Within r2SCAN, ZnBeSi$_{2}$N$_{4}$ (space group I$\bar{4}$, #82) is found to have an elastic constant (C16) of -1.2 GPa.

YAg$_{2}$Zn$_{9}$ (space group R$\bar{3}$m, #166) was studied in r2SCAN, where its wavelength (dip in reflectance) equals 670 nm and its reflectance (dip in reflectance) equals 59 %.

Within r2SCAN, BaCaAg$_{2}$In$_{2}$ (space group P$\bar{3}$m1, #164) is found to have a permittivity at 633 nm (ε1) of -6.3 and a permittivity at 633 nm (ε2) of 13.

Within r2SCAN, Sr$_{2}$SnGe (space group P2$_{1}$/m, #11) is found to have a colour CIELAB (L*) of 72, a colour CIELAB (a*) of -1, a colour CIELAB (b*) of 0.00 and a colour CIELAB (C*) of 1.

Ba4RhAg2 (space group C2/m) was studied in r2SCAN, where its interband ε2 (0.5 eV) equals 36, its interband ε2 (0.75 eV) equals 23, its interband ε2 (1 eV) equals 21, its interband ε2 (1.25 eV) equals 20, its interband ε2 (1.5 eV) equals 18 and its interband ε2 (2 eV) equals 13.

Mn$_{3}$O$_{2}$F$_{4}$ (space group P$\bar{1}$, #2) was studied in r2SCAN+U, where its magnetic moment equals 1.44 μB/atom.

Within r2SCAN+rVV10, CuSb$_{2}$ (space group P$\bar{3}$m1, #164) is found to have an electrons per atom (filled shells, Cu 3d) of 9.7, a band centre from the Fermi level (filled shells, Cu 3d) of -3.81 eV, an electrons per atom (filled shells, Sb 5s) of 1.8, a band centre from the Fermi level (filled shells, Sb 5s) of -9.14 eV, an electrons per atom (filled shells, Sb 5p) of 3.3 and a band centre from the Fermi level (filled shells, Sb 5p) of -3.17 eV.

ScRu2Ge2 (space group I4/mmm) was studied in r2SCAN, where its mean Bader basin volume (Sc) equals 12.2 Å³, its mean Bader basin volume (Ru) equals 19.4 Å³ and its mean Bader basin volume (Ge) equals 16.6 Å³.

Hf(BH$_{4}$)$_{4}$ (space group P$\bar{4}$3m, #215) was studied in r2SCAN+rVV10 shifted to the HSE06 gap, where its refractive index at long wavelengths equals 1.69, its electronic permittivity equals 2.84, its refractive index at 589 nm equals 1.71, its Abbe number equals 39, its onset of direct absorption at 1 per μm equals 7.20 eV and its theoretical onset above band gap equals 0.46 eV.

Within HSE06, CdTeAt (space group C2/m, #12) is found to have a theoretical band gap of 1.53 eV.

CaTiPt (space group P4/nmm, #129) was studied in r2SCAN, where its colour CIELAB (L*) equals 71, its colour CIELAB (a*) equals 6, its colour CIELAB (b*) equals 10 and its colour CIELAB (C*) equals 12.

Within r2SCAN+rVV10, C12H20N2OSi (space group P21) is found to have a hole mass (along b) of 2.0 m_e.

Within r2SCAN+rVV10, BaSrGa (space group I4mm, #107) is found to have an interband ε2 (3 eV) of 5.7 and an interband ε2 (5 eV) of 3.2.

Within r2SCAN, Ni$_{3}$C (space group Pnma, #62) is found to have a mean Bader basin volume (Ni) of 9.6 Å³ and a mean Bader basin volume (C) of 7.6 Å³.

PdCr2Se4 (space group Fd-3m) was studied in r2SCAN, where its reflectance (450 nm) equals 34 %, its reflectance (550 nm) equals 35 %, its reflectance (633 nm) equals 31 % and its reflectance (650 nm) equals 30 %.

Within r2SCAN+U, BiNiO$_{4}$ (space group I4$_{1}$md, #109) is found to have a magnetic moment of 0.17 μB/atom.